DFT results

[r2SCAN] LaCuO₂ in P6₃/mmc, no. 194, under biaxial strain of +0.5% in the (0001) plane: softest optical mode frequency at q = 0 (negative if unstable) = 35.25 1/cm, lattice thermal conductivity at 300 K, averaged over x, y and z = 12.38 W/m·K, phonon thermal conductivity κ_ph in the plane normal to c at 300 K = 11.71 W/m·K, c-axis lattice thermal conductivity at 300 K = 13.71 W/m·K, mean κ_lat of the monoisotopic crystal at T = 300 K = 12.43 W/m·K
[SG4] Pt₂IrGe in Fmmm, no. 69: cell volume per atom = 14.7 Å³/atom
[HSE06] Hf₃VO₈ in Immm, no. 71: cell volume per atom = 11.9 Å³/atom
[SevenNet-0 (machine-learned potential)] TiCu₂Si in F4̄3m, no. 216: second-order elastic constant C11 = 126.3 GPa, second-order elastic constant C12 = 127.1 GPa, second-order elastic constant C44 = -31.07 GPa
[r2SCAN] Sr₆Al₄As₅P₃ in P1, no. 1: cell volume per atom = 26.2 Å³/atom
[rev-vdW-DF2] SrCaBi₂O₆ in R3, no. 146, under biaxial strain of -0.75% in the (101̄0) plane: computed minimum direct band gap = 1.953 eV
[rVV10] Al₂Sn₂Si₂O₁₁ in P1̄, no. 2: effective mass of electrons = 0.48 m_0
[HSE06+BSE] calcium metavanadate (CaV₂O₆) in C2/m, no. 12, under uniaxial strain of +1% in the [001] direction: E_b^exc of the direct-exciton ground state = 1.811 eV, photon energy of the first optically allowed exciton resonance = 2.709 eV, refractive index at λ = 589 nm from the Bethe–Salpeter equation = 2.132
[r2SCAN] FeCo3Pd2 in P2/m, on the lattice of FeCo3Ni2: softest optical mode frequency at q = 0 (negative if unstable) = 90.09 1/cm
[HSE06+D3(BJ)] Ga₄Se₃S in P6₃mc, no. 186, under biaxial strain of -1.2% in the (0001) plane: softest optical mode frequency at q = 0 (negative if unstable) = 14.88 1/cm
[MS-PBEl] Sr₂Ca₂SbBiO in I4mm, no. 107, under uniaxial strain of +2% in the [001] direction: strain energy per atom = 2.124 meV per atom, axial stress under uniaxial loading (tensile positive) = 1.167 GPa
[PET-OMAD-S (machine-learned potential)] Cd₄SSe₂Te in Pmm2, no. 25: enthalpy of formation = -0.52 eV/atom
[vdW-DF-C09] rhombohedral BaTiO3 in R3m, +3% biaxial strain in the (10-10) plane: strain energy per atom = 16.74 meV per atom, average of the two in-plane principal stresses (tension taken as positive) = 6.466 GPa
[r2SCAN+rVV10] Ag₂InGa in P4/mmm, no. 123 (remark: doubtful): mean magnitude of the group velocity on the Fermi surface = 11.69 10⁵ m/s
[HSE06] YScZnAg in P4mm (remark: doubtful: it includes the strain energy of another functional's geometry): enthalpy of formation = -0.35 eV/atom
[OFR2] In₄Bi in P3̄m1, no. 164, under uniaxial strain of +1.6% in the [11̄00] direction: cell volume per atom = 27.0 Å³/atom